Simulation summary

Sn2O3 (space group R-3) | HSE06 | calculated VBM–CBM gap: 3.21 eV
Ru2CoAl3 (space group P4/mmm) | PBEsol (remark: without LO-TO splitting) | highest phonon wavenumber at q = 0 (without LO–TO splitting): 385 cm⁻¹
ZrAl2Mn3 (space group P4/mmm) | PET-OMat-S (machine-learned potential) (remark: doubtful: it relaxed to a cell whose proportions differ from the given one's by over 8%; without LO-TO splitting) | highest phonon wavenumber at q = 0 (without LO–TO splitting): 300 cm⁻¹
Hf2Mo2SSe5Te2 (space group Pm) | r2SCAN+rVV10 | formation enthalpy: -0.87 eV per atom
RuO2 (space group P42/mnm), +1.5% biaxial strain in the (110) plane | r2SCAN | length of lattice vector a: 4.498 Å | lattice constant c: 3.153 Å | density ρ: 6.929 g cm⁻³ | avg. NN distance r_NN: 1.947 Å | shortest bond length from O to its first coordination sphere: 1.929 Å | maximum first-shell O–neighbour separation r_max: 2.012 Å [expt.: unstrained RuO2 (tetragonal, P42/mnm): a = 4.49, c = 3.11 Å, density 7.05 g/cm³ (298 K)]
ZnSiAs2 (space group R3m), 6 GPa | MGGAC | N(E) within ~0.2 eV of E_F: 0.046 states/eV per atom
Co (space group Pm-3n) | r2SCAN+rVV10 | net spin moment: 1.85 Bohr magnetons per atom [expt.: Co (hexagonal): saturation moment per atom 1.715 μB (saturation moment at 0 K)]
In3N2P (space group P3m1), +1% strain applied along the [11-20] axis | r2SCAN+D4 | volume: 18.5 Å³ per atom